First-principles data

- amorphous In-Ga-Zn oxide (In:Ga:Zn = 2:3:1), In atom (neighbours O at 2.08, 2.14, 2.16, 2.21, 2.41 and 2.43 Å; nearest metal Ga at 3.08 Å; 5.07 Å from the defect) at an O vacancy with one H 3.4 Å away (charge 0; as H on metal; the missing O was bonded to 2 In and 2 Ga; the metals nearest to the vacant site are In at 2.2 Å, In at 2.3 Å, Zn at 2.4 Å, In at 2.7 Å and Ga at 3.2 Å): HSE06 on r²SCAN geometries (remark: not checked against measurements; a learned potential made the glass; this method's Ga and In couplings were 30 to 70% too small in two measured radicals; the isotropic part lacks core polarization; this form is never the stable one in HSE06) Fermi contact term for ¹¹⁵In 90.0 MHz, smallest-magnitude eigenvalue of the In-115 hyperfine matrix 89.0 MHz, ¹¹⁵In HFCC (intermediate-magnitude principal component) 89.0 MHz, ¹¹⁵In HFCC (largest-magnitude principal component) 91.0 MHz